Computed values

PBEsol predicts that the (0001) surface of AlGaO3 (space group R-3) (13.3 Å film) has an ionization potential (IP) of 6.65 eV.
PBEsol predicts that a (010)-oriented Zn2MgO3 surface (space group No. 44) (film thickness 19.4 Å) has an ionization potential (IP) of 6.20 eV.
vdW-DF-cx gives the (100) surface of O'3-NaNiO2 (space group C2/m) (5.0 Å film) an ionization potential (IP) of 6.32 eV.
B3LYP gives a (100)-oriented TiZrSr2O6 surface (space group No. 87) (film thickness 5.6 Å) an ionization potential (IP) of 6.52 eV.
PBE predicts that a (11-20)-oriented AlGa2PAs2 surface (space group No. 156) (film thickness 4.0 Å) has an ionization potential (IP) of 5.46 eV.
PBEsol+D3 gives the (001) surface of CdSe2O5 (space group C2/c) (10.4 Å film) an ionization potential (IP) of 6.55 eV.
WC predicts that a (010)-oriented Ga3AsN2 surface (space group No. 36) (film thickness 8.9 Å) has an ionization potential (IP) of 5.25 eV.
PBE gives a (0001)-oriented α-quartz SiO2 surface (film thickness 16.4 Å) an ionization potential (IP) of 8.36 eV. In experiments on SiO2 (amorphous), the ionisation energy is 9.4 eV.